Computed values

compound & system & functional & interatomic distance in the F–Si bond to the surface before momentum transfer [Å] & pre-kick Bader charge of the kicked F [e] \\
\hline
Si(110):H (1 H per top Si) after H → F exchange at 9.6 sites/nm² & recoil ejection of F from the surface, PKA: F with 1 F–Si bond to the surface, depth from topmost atom: 0.05 Å, direction: outward normal, cell: 1.25 nm², temperature: 0 K & r²SCAN & 1.61 & -0.84 \\